Computed values

Calculations on S substituting for Si at site 18 (7 Ti and 2 Ge neighbors) in the film of an amorphous Ti0.50(Si,Ge)0.50 contact to Si0.5Ge0.5 (wide sample 4) with r²SCAN (VASP, relaxed) yield a segregation energy relative to the bulk of -2.54 eV, an electron Schottky barrier shift Δφ_Bn of -0.0401 eV and a change in volume relative to the undoped structure of 2.03 Å3.
With PET-MAD (a learned potential, unrelaxed), we obtain for B at film void site 3 (neighbors Ti ×1, Si ×5) in a-Ti0.50Si0.50/Si contact stack sample #11 a segregation energy relative to the bulk of -0.623 eV.
Calculations on Se for Si in the film (site 3, with 4 Ti and 1 Si as neighbours) at a contact of amorphous Ti0.50Si0.50 on Si, sample 10 with r²SCAN (VASP, relaxed) yield a segregation energy relative to the bulk of -2.27 eV, an electron Schottky barrier shift Δφ_Bn of 0.121 eV and a change in volume relative to the undoped structure of 3.00 Å3.
Calculations on the Ga-for-Si substitution at plane 2, site 1 (4-fold coordinated by Si) in a-Ti0.33Si0.67-on-Si contact sample 2 with HSE06 + spin-orbit coupling yield a segregation energy relative to the bulk of -0.438 eV and an electron Schottky barrier shift Δφ_Bn of 0.124 eV.